Simulation summary

CH3 adsorbed on Ir(111) precovered with hexafluoroacetylacetonate at 1.9 per nm² (1.61 nm² cell, hfac: hexafluoroacetylacetonate) was studied in r2SCAN+rVV10//rev-vdW-DF2 (remark: the same calculation in rev-vdW-DF2 missed its lab check on clean surfaces), where its binding energy to the surface (negative if bound) equals -2.05 eV.

clean In0.5Ga0.5As(110) with adsorbed NF3 (undissociated, 0.69 molecules/nm²) was studied in r2SCAN+rVV10 (remark: this method missed its lab check; the alloy is an ordered stand-in; at best metastable, as a reacted form is lower in r2SCAN+rVV10), where its ΔE_ads (negative means binding) equals -0.26 eV.

Within rev-vdW-DF2, SiH4* on F-precovered Rh(111), 11.9 F nm⁻² (1.01 nm² surface supercell) (remark: this method missed its lab check on clean surfaces; it may split as it lands) is found to have a binding energy to the surface (negative if bound) of -0.86 eV.

pyridine adsorbed on β-Si3N4(0001) with 6.0 Cl and 6.0 NH per nm² (undissociated, 0.67 molecules/nm²) was studied in r2SCAN+rVV10 (remark: not checked against measurements), where its ΔE_ads (negative means binding) equals -0.33 eV.